Simulation summary

Compound & System & Functional & Remark & Number of contacts from film Zr to electrode Ru, normalized by interface area [per nm²] & Minimum distance between Zr in the film and Ru in the electrode [Å] & Average contact length d_avg from zirconium in the film to ruthenium in the electrode [Å] & Number of contacts from film Hf to electrode Al, normalized by interface area [per nm²] & Minimum distance between Hf in the film and Al in the electrode [Å] & Average contact length d_avg from hafnium in the film to aluminum in the electrode [Å] \\
\hline
(001)-oriented polar orthorhombic Hf0.5Zr0.5O2 film (space group Pca2_1) between two short-circuited RuAl(110) electrodes & 8 cation planes thick, ordered alloy, CsCl-type RuAl strained to fit the film, abrupt single-domain model, polarization counted from cubic fluorite, with 1/2 O added and 1/2 H added for each outermost cation at its top interface, polarized away from the top interface, at the interface that the polarization points away from & r2SCAN+rVV10 & not checked against measurements & 5.0 & 2.97 & 3.36 & 2.5 & 3.03 & 3.07 \\